Computed values

| Crystal | Space group | System | Theory | Result |
|---|---|---|---|---|
| tungsten carbide W4C3 | Cmmm, #65 | on the lattice of V4C3 | vdW-DF-cx | average DOS within approximately ±0.2 eV of the Fermi level 0.335 states/eV per atom |
| MoRh2Zn | I4/mmm | - | revTPSS | average DOS within approximately ±0.2 eV of the Fermi level 0.661 states/eV per atom; average band velocity magnitude at EF 3.273 10⁵ m/s |
| rhodium silver antimonide Rh3Ag2Sb | P-3m1, #164 | +1.2% biaxial strain in the (0001) plane | DFT-PBEsol | average DOS within approximately ±0.2 eV of the Fermi level 0.901 states/eV per atom; strain energy 4.984 meV per atom; mean in-plane stress (negative in compression) 4.212 GPa |
| ZrNi5 | Cmmm | +1.6% uniaxial strain along [010], other dimensions held | HISS | average DOS within approximately ±0.2 eV of the Fermi level 0.319 states/eV per atom; strain energy 2.473 meV per atom; uniaxial stress σ (positive in tension) 4.106 GPa |
| HfTi3C2N2 | P4/mmm, #123 | - | rev-vdW-DF2 | average DOS within approximately ±0.2 eV of the Fermi level 0.323 states/eV per atom |
| Ru-Pt compound RuPt | P-6m2, #187 | - | DFT (LDA) | average DOS within approximately ±0.2 eV of the Fermi level 1.327 states/eV per atom; average band velocity magnitude at EF 3.765 10⁵ m/s |
| PtSnTe3S | P3m1 | -0.5% uniaxial strain along [11-20] | SCAN+rVV10 | average DOS within approximately ±0.2 eV of the Fermi level 0.423 states/eV per atom; strain energy 0.061 meV per atom; uniaxial stress σ (positive in tension) -0.333 GPa |
| LiRh2Si | Fm-3m | - | HISS | average DOS within approximately ±0.2 eV of the Fermi level 0.171 states/eV per atom; average band velocity magnitude at EF 12.39 10⁵ m/s |
| Mg-Sc-In compound MgSc2In | P4/mmm, #123 | - | DFT-r2SCAN | average DOS within approximately ±0.2 eV of the Fermi level 0.790 states/eV per atom; average band velocity magnitude at EF 2.922 10⁵ m/s |
| niobium germanide NbGe2 | Fddd, #70 | - | MGGAC | average DOS within approximately ±0.2 eV of the Fermi level 0.328 states/eV per atom |
| ZrTa2Nb3 | P4/mmm | - | DFT-HSE06 | average DOS within approximately ±0.2 eV of the Fermi level 1.188 states/eV per atom |
| FeSi-type PdAl | - | +2% biaxial strain in the (001) plane | optB88-vdW | average DOS within approximately ±0.2 eV of the Fermi level 0.275 states/eV per atom; strain energy 8.334 meV per atom; mean in-plane stress (negative in compression) 4.406 GPa |
| Hf-Ta-In compound HfTaIn4 | P4/mmm, #123 | +2% biaxial strain in the (001) plane, other dimensions held | HISS+SOC | average DOS within approximately ±0.2 eV of the Fermi level 0.425 states/eV per atom; strain energy 11.83 meV per atom; mean in-plane stress (negative in compression) 3.795 GPa |
| Zr-Au-Zn compound ZrAu4Zn3 | P4/mmm, #123 | - | DFT-HSE06 | average DOS within approximately ±0.2 eV of the Fermi level 0.421 states/eV per atom |
| rubidium fluoride RbF2 | I4/mmm, #139 | - | MS1 | average DOS within approximately ±0.2 eV of the Fermi level 1.561 states/eV per atom; average band velocity magnitude at EF 0.881 10⁵ m/s |
| Ag-Cu-In compound Ag2CuIn | Imm2, #44 | - | rSCAN | average DOS within approximately ±0.2 eV of the Fermi level 0.276 states/eV per atom; average band velocity magnitude at EF 12.90 10⁵ m/s |
| V-Cr compound VCr | Pm-3m, #221 | - | mBEEF | average DOS within approximately ±0.2 eV of the Fermi level 0.860 states/eV per atom; average band velocity magnitude at EF 5.080 10⁵ m/s |
| D022 VNi3 | - | -0.75% biaxial strain in the (001) plane | DFT-HSE06 | average DOS within approximately ±0.2 eV of the Fermi level 0.357 states/eV per atom; average band velocity magnitude at EF 4.569 10⁵ m/s; strain energy 1.342 meV per atom; mean in-plane stress (negative in compression) -2.741 GPa |
| Ti-Rh compound TiRh7 | Fm-3m, #225 | - | r2SCAN+rVV10 | average DOS within approximately ±0.2 eV of the Fermi level 0.821 states/eV per atom |
| barium calcium niobium oxide Ba2CaNbO6 | C2/m, #12 | - | DFT-PBEsol | average DOS within approximately ±0.2 eV of the Fermi level 0.959 states/eV per atom |
| Be-Sc compound Be5Sc | P6/mmm, #191 | - | WC+SOC | average DOS within approximately ±0.2 eV of the Fermi level 0.286 states/eV per atom |
| ordered Fe3Sn0.5Ge0.5 | P4/mmm, #123 | - | vdW-DF-cx+SOC | average DOS within approximately ±0.2 eV of the Fermi level 0.964 states/eV per atom; maximum local spin moment 2.298 μB; largest orbital moment magnitude on any atom 0.081 μB |
| Pd-Pt-Ag compound Pd4PtAg4 | I4/mmm, #139 | +1% uniaxial strain along [001] | DFT-HSE06 | average DOS within approximately ±0.2 eV of the Fermi level 0.357 states/eV per atom; strain energy 0.425 meV per atom; uniaxial stress σ (positive in tension) 0.630 GPa |
| VMo | Fd-3m | - | DFT-HSE06 | average DOS within approximately ±0.2 eV of the Fermi level 0.704 states/eV per atom; average band velocity magnitude at EF 6.277 10⁵ m/s; shear modulus (VRH average) 28.13 GPa; VRH Young's modulus 81.34 GPa; C11 400.5 GPa; C12 174.8 GPa |